Computed values

Formula, Space group, Functional, Calculated band gap [eV]
tetragonal Mg2LaSi2, P4/mmm, HSE06, 0.00